Crystal  Space group  Case  Method  Remark  Result
Sn2Ge4Se2Te3S  Cm  -  HSE06  -  formation energy per atom -0.16 eV/atom
ordered Ta<sub>1.5</sub>Nb<sub>1.5</sub>S<sub>2</sub>  Amm2, orthorhombic  -  HSE06+D3(BJ)  doubtful: it relaxed to a cell whose proportions differ from the given one's by over 8%  formation energy per atom -0.92 eV/atom
ordered Ga<sub>0.6</sub>Al<sub>0.4</sub>As<sub>0.6</sub>P<sub>0.4</sub>  Cm, monoclinic  -  MACE-MPA-0 (machine-learned potential)  -  lowest q = 0 optical phonon frequency ν<sub>opt</sub> (minus sign if imaginary) 71.08 cm^-1
SrIrGe2  R-3m  -  HSE12s  without LO-TO splitting  ω<sub>max</sub>(Γ) 203 cm^-1
ordered Hf<sub>0.5</sub>Ti<sub>0.5</sub>Ga  P4/mmm, tetragonal  -  PBEsol+SOC  -  density of states within about 0.2 eV of the Fermi energy 0.677 states/eV per atom; Fermi-surface average of v<sub>F</sub> 4.691 10⁵ m/s
MgCdGe<sub>2</sub>Bi<sub>3</sub>As  P1, triclinic  -  LDA  -  formation energy per atom 0.07 eV/atom
ordered ZnSe<sub>0.75</sub>Te<sub>0.25</sub>  Pmm2, orthorhombic  -  LDA  -  atomic volume 22.1 Å^3/atom
ordered TaW<sub>0.5</sub>Mo<sub>0.5</sub>P<sub>2</sub>  P3m1, trigonal  -  HSE06  doubtful: it includes the strain energy of another functional's geometry  formation energy per atom -0.78 eV/atom
In<sub>4</sub>Al<sub>2</sub>P<sub>3</sub>Sb<sub>3</sub>  P3m1, trigonal  -0.8% uniaxial strain along [11-20]  PBEsol  -  lowest q = 0 optical phonon frequency ν<sub>opt</sub> (minus sign if imaginary) 25.79 cm^-1
Na<sub>3</sub>ZnF<sub>6</sub>  R3, rhombohedral  on the lattice of Na3HgF6  HSE06  doubtful: the average over energy may be far from the value at the Fermi level itself, and can even change the other way  density of states within about 0.2 eV of the Fermi energy 0.968 states/eV per atom
YPtAuAg  I-4m2, tetragonal  -0.5% uniaxial strain along [001]  r2SCAN  without LO-TO splitting  ω<sub>max</sub>(Γ) 184 cm^-1
H4SnP2F2  C2/m  -1% biaxial strain in the (001) plane  PET-OMAD-S+D3(BJ) (machine-learned potential)  -  atomic volume 13.4 Å^3/atom
GaAlTe<sub>2</sub>Se  Cc, monoclinic  -  HSE06  -  average bond length from Se to its 2 closest atoms 2.344 Å; average bond length from Te to its 2 closest atoms 2.657 Å
Ti<sub>8</sub>CO  Fm-3m, cubic  -  SCAN  -  formation energy per atom -0.81 eV/atom
rhombohedral Ni<sub>3</sub>C  -  -  rev-vdW-DF2  -  density of states within about 0.2 eV of the Fermi energy 0.657 states/eV per atom
K2Mg2Si2O7  P-31m  at 3 GPa  SevenNet-0+D3(BJ) (machine-learned potential)  -  lowest q = 0 optical phonon frequency ν<sub>opt</sub> (minus sign if imaginary) 144.4 cm^-1
BaSr<sub>2</sub>Bi<sub>2</sub>  P-3m1, trigonal  on the lattice of BaSr2Sb2  B1WC  -  calculated energy band gap 0.92 eV
Hf<sub>6</sub>Sc<sub>2</sub>In  Immm, orthorhombic  -  LDA  -  density of states within about 0.4 eV of the Fermi energy 1.194 states/eV per atom
YSc<sub>3</sub>Al<sub>4</sub>Si<sub>4</sub>  Cm, monoclinic  -  SevenNet-0 (machine-learned potential)  -  formation energy per atom -0.61 eV/atom
Tl2GeClBr3  Immm  -  AM05  -  directional harmonic mean hole mass ⟨1/m<sub>h</sub>*⟩⁻¹ 0.141 mₑ
CsMgH2F  P4/mmm  -  HSE06  -  average electron effective mass 0.39 mₑ
ordered Sc<sub>0.75</sub>In<sub>0.25</sub>N  Pmmm, orthorhombic  -1.2% biaxial strain in the (010) plane  HSE12  -  calculated energy band gap 2.17 eV
Rb<sub>2</sub>YSbTe<sub>4</sub>  P2/m, monoclinic  -  r2SCAN  -  avg. NN distance at the Rb site (6 neighbors) 3.661 Å
CsCl-type KH  Pm-3m, cubic  +1.2% biaxial strain in the (001) plane  LDA  -  calculated smallest direct gap 3.160 eV